Simulation summary

ThCoSn (P-62m)
functional: DFT (r2SCAN)
length of lattice vector a: 7.340 angstrom
c-axis lattice parameter: 4.051 angstrom